DFT results

According to HSE06-D3(BJ)//r²SCAN+rVV10, the reaction Sb2(g) → Sb2* (adsorption of a growth species) on clean Si(001)-2×1 (2.36 nm² cell) (remark: not checked against measurements) has an energy of adsorption (negative when energetically favourable) of -4.88 eV.